Simulation summary

With r2SCAN+rVV10, we obtain for a wurtzite-phase Al0.67Sc0.33N(0001) layer between two platinum (111) contacts held at the same potential (8 cation planes thick, ordered alloy with zigzag chains of the rarer cation, fcc Pt strained to fit the film, abrupt single-domain model, with 1/3 N added for each outermost cation at its top interface, polarized toward the top interface) (remark: not checked against measurements; includes any change in the interface's reconstruction) a ΔE(stoichiometric → N-rich interface), with N taken from N2 at 0 K, uncorrected of 0.13 eV per N added.
With PBEsol on r2SCAN+rVV10 geometries, we obtain for a wurtzite-phase Al0.67Sc0.33N(0001) layer between two molybdenum (110) contacts held at the same potential (8 cation planes thick, ordered alloy with zigzag chains of the rarer cation, bcc Mo strained to fit the film, abrupt single-domain model, with 2/3 N added for each outermost cation at its top interface, polarized away from the top interface) (remark: not checked against measurements; an electrode reconstructed; includes any change in the interface's reconstruction) a ΔE(stoichiometric → N-rich interface), with N taken from N2 at 0 K, uncorrected of -0.70 eV per N added.